Computed values

Within DFT-PBEsol, the (101) face of monoclinic Y4Se3S2 in C2/m is found to have a γ_surf of 0.55 J/m².

The (31-1) surface of Al2Te2Se in Cc was studied in r2SCAN+rVV10, where its γ_surf equals 0.50 J/m².